Computed values

crystal  space group  system  method  result  experimental value
VHf3O8  Cmmm  -  PET-OMat-S (machine-learned potential)  Voigt–Reuss–Hill shear modulus 107.4 GPa; Hill Young's modulus E_H 282.7 GPa; Poisson's ratio from the Hill-averaged bulk and shear moduli 0.316; v_L (polycrystal) 6.509 km/s; speed of sound (shear waves, polycrystal) 3.378 km/s; θ_D^el 514.0 K  -
ordered AlP0.5As0.5  R3m  -  PET-OMat-S (machine-learned potential)  Voigt–Reuss–Hill shear modulus 42.78 GPa; Hill Young's modulus E_H 107.5 GPa; C11 138.4 GPa; C12 45.62 GPa; C13 37.00 GPa; C33 147.8 GPa  -
ordered Sc0.8Ga0.2N  R-3m  -  PET-OMAD-S (machine-learned potential)  Voigt–Reuss–Hill shear modulus 119.9 GPa; Hill Young's modulus E_H 298.1 GPa; C11 390.7 GPa; C12 105.6 GPa; C13 86.15 GPa; C33 401.5 GPa  -
antifluorite sodium sulfide  -  -  LDA  Voigt–Reuss–Hill shear modulus 19.66 GPa; Hill Young's modulus E_H 49.23 GPa; C11 60.05 GPa; C12 19.64 GPa; C44 19.30 GPa  C11 = 81.4 GPa (antifluorite), C12 = 33.4 GPa (antifluorite), C44 = 21.3 GPa (antifluorite)
potassium telluride  Fm-3m  -  LDA  Voigt–Reuss–Hill shear modulus 7.40 GPa; Hill Young's modulus E_H 19.35 GPa; C11 26.81 GPa; C12 11.79 GPa; C44 7.32 GPa  -
NbHfSi4  F222  -  PET-OMat-S (machine-learned potential)  Voigt–Reuss–Hill shear modulus 106.3 GPa; Hill Young's modulus E_H 257.9 GPa  -
ordered Sn0.5Ge0.5O2  I41/a  -  PBE  Voigt–Reuss–Hill shear modulus 42.26 GPa; Hill Young's modulus E_H 116.4 GPa; C11 334.4 GPa; C12 159.2 GPa; C13 103.2 GPa  -
Co3Fe  Pm-3m  on the lattice of Pt3Fe  SevenNet-l3i5 (machine-learned potential)  Voigt–Reuss–Hill shear modulus 28.40 GPa; Hill Young's modulus E_H 76.96 GPa; C11 112.2 GPa; C12 76.39 GPa; C44 38.73 GPa; Poisson's ratio from the Hill-averaged bulk and shear moduli 0.355  -
AlGaS3  Cm  -  MACE-MPA-0 (machine-learned potential)  Voigt–Reuss–Hill shear modulus 30.54 GPa; Hill Young's modulus E_H 80.08 GPa; Poisson's ratio from the Hill-averaged bulk and shear moduli 0.311; v_L (polycrystal) 5.844 km/s; speed of sound (shear waves, polycrystal) 3.061 km/s; θ_D^el 377.7 K  -
Ni2Co3Si10  C2/m  -  PET-OMat-S (machine-learned potential)  Voigt–Reuss–Hill shear modulus 53.56 GPa; Hill Young's modulus E_H 144.0 GPa; Poisson's ratio from the Hill-averaged bulk and shear moduli 0.345; v_L (polycrystal) 6.768 km/s; speed of sound (shear waves, polycrystal) 3.295 km/s; θ_D^el 469.9 K  -
ordered In0.25Ga0.75As  P3m1  -  GFN1-xTB (tight binding)  Voigt–Reuss–Hill shear modulus 25.28 GPa; Hill Young's modulus E_H 66.46 GPa; C11 94.88 GPa; C12 44.70 GPa; C13 33.83 GPa; C33 124.9 GPa  -
Hf3MoN2  Cc  -  PET-OMat-S (machine-learned potential)  Voigt–Reuss–Hill shear modulus 103.9 GPa; Hill Young's modulus E_H 266.1 GPa  -
ordered Ta0.5Nb0.5P  Imm2  -  PET-OMAD-S (machine-learned potential)  Voigt–Reuss–Hill shear modulus 101.1 GPa; Hill Young's modulus E_H 257.4 GPa; Poisson's ratio from the Hill-averaged bulk and shear moduli 0.273; v_L (polycrystal) 6.000 km/s; speed of sound (shear waves, polycrystal) 3.354 km/s; θ_D^el 445.8 K  -
Ru2Nb  Fd-3m  -  PET-MAD-S 1.6 (machine-learned potential)  Voigt–Reuss–Hill shear modulus 81.28 GPa; Hill Young's modulus E_H 219.9 GPa; C11 344.6 GPa; C12 201.8 GPa; C44 88.64 GPa  -
HfTi5N6  P2/m  -  GFN1-xTB (tight binding)  Voigt–Reuss–Hill shear modulus 109.8 GPa; Hill Young's modulus E_H 283.1 GPa; Poisson's ratio from the Hill-averaged bulk and shear moduli 0.289; v_L (polycrystal) 7.034 km/s; speed of sound (shear waves, polycrystal) 3.829 km/s; θ_D^el 605.2 K  -
2H delafossite copper indium oxide  -  -  r²SCAN  Voigt–Reuss–Hill shear modulus 39.60 GPa; Hill Young's modulus E_H 108.6 GPa; C11 190.2 GPa; C12 81.08 GPa; C13 109.7 GPa  -